First-principles data

formula, case, theory, remark, result
gas-phase reaction In(acac)3 + NH3 → In(NH2)(acac)2 + Hacac, acac: acetylacetonato, r2SCAN-D4//PBE0-D3(BJ), not checked against measurements, ΔrH(298 K) 107.3 kJ mol⁻¹
the gas-phase reaction SeH(NiPr2) → SeH2 + iPrN=CMe2, -, r2SCAN-D4//PBE0-D3(BJ), not checked against measurements, ΔrH(298 K) -16.7 kJ mol⁻¹
gas-phase reaction SiEt(OMe)3 → SiH(OMe)3 + C2H4, -, ωB97M(2)//PBE0-D3(BJ), not checked against measurements, ΔrH(298 K) 136.7 kJ mol⁻¹
abstraction PtCl2(CO)2(g) + CH3(g) → PtCl(CO)2(g) + CH3Cl(g), -, ωB97M-V//ωB97X-D3(BJ), this method missed its lab check on transition metals' reaction enthalpies; strong spin-orbit coupling is left out, "reaction enthalpy ΔH_r (298 K) -35.1 kJ mol⁻¹; Δ_rG(100 °C, 1 bar) -46.2 kJ mol⁻¹; Δ_rG(200 °C, 1 bar) -48.7 kJ mol⁻¹; Δ_rG(300 °C, 1 bar) -50.8 kJ mol⁻¹; Δ_rG(400 °C, 1 bar) -52.7 kJ mol⁻¹"
vapor-phase ligand metathesis of MoO2I2 with Al(CH3)3 giving MoO2(CH3)I and Al(CH3)2I, -, PW6B95-D3(BJ)//ωB97X-D3(BJ), not checked against measurements, reaction enthalpy ΔH_r (298 K) -30.8 kJ mol⁻¹
vapor-phase ligand metathesis of WOF4 with AlCl3 giving WOClF3 and AlCl2F, -, ωB97M-V//ωB97X-D3(BJ), not checked against measurements, "reaction enthalpy ΔH_r (298 K) 3.8 kJ mol⁻¹; Δ_rG(100 °C, 1 bar) -3.6 kJ mol⁻¹; Δ_rG(200 °C, 1 bar) -5.6 kJ mol⁻¹; Δ_rG(300 °C, 1 bar) -7.6 kJ mol⁻¹; Δ_rG(400 °C, 1 bar) -9.6 kJ mol⁻¹"
the gas-phase reaction SiBr2Cl2 → SiBrCl2 + Br, -, RPBE//PBE0-D3(BJ), -, "heat of reaction, ΔH, at 298 K 326.7 kJ mol⁻¹"
the gas-phase reaction Ti(N(CH3)2)2Cl2 → Ti(CH3NCH2)Cl2 + HN(CH3)2, -, CCSD(T)//PBE0-D3(BJ), not checked against measurements, "heat of reaction, ΔH, at 298 K 222.7 kJ mol⁻¹"
the gas-phase reaction Sb(NMe2)3 + HF → SbF(NMe2)2 + HNMe2, -, PBE0-D3(BJ), not checked against measurements, "ΔrH(298 K) -65.1 kJ mol⁻¹; ΔS(298 K, 1 bar) for the reaction 43 J/(mol K)"
vapor-phase ligand metathesis of SiH3N(CH3)2 with BH3 giving SiH4 and BH2N(CH3)2, -, r2SCAN-D4//ωB97X-D3(BJ), not checked against measurements, reaction enthalpy ΔH_r (298 K) -128.7 kJ mol⁻¹
gas-phase reaction cyclo[C(CCH)CHCHCHCHCH] → cyclo[C(CCH)CHCCHCHCH] + H, -, ωB97M(2)//PBE0-D3(BJ), -, "heat of reaction, ΔH, at 298 K 476.1 kJ mol⁻¹"
gas-phase reaction Ru(C2H5)Cp(CO) + Si(NH2)4 → RuH(NHSi(NH2)3)(C2H5)Cp(CO), second reactant: a molecular model of an amino group; surface modeled: silicon nitride, PW6B95-D3(BJ)//ωB97X-D3(BJ), "not checked against measurements; a species has a lower, rearranged form", reaction enthalpy ΔH_r (298 K) 73.3 kJ mol⁻¹
gas-phase reaction W(NtBu)2(NMe2)2 + SiH4 → W(NtBu)2H(NMe2) + SiH3(NMe2), -, ωB97M(2)//PBE0-D3(BJ), not checked against measurements, ΔrH(298 K) 21.8 kJ mol⁻¹
the gas-phase reaction Ru(EtCp)(dmpd) → Ru(dmpd) + EtCp, "dmpd: 2,4-dimethylpentadienyl", rev-vdW-DF2//PBE0-D3(BJ), not checked against measurements, "heat of reaction, ΔH, at 298 K 495.6 kJ mol⁻¹"
the gas-phase reaction InMe2(NEt2) → InMe2(NHEt) + C2H4, -, ωB97M(2)//PBE0-D3(BJ), not checked against measurements, ΔrH(298 K) 76.6 kJ mol⁻¹
gas-phase reaction SiCl3OCH(CH2N(CH3)2)(CH3) → CH3N(CH3)CH2C(CH3)O + SiHCl3, -, CCSD(T)//PBE0-D3(BJ), not checked against measurements, "heat of reaction, ΔH, at 298 K 179.2 kJ mol⁻¹"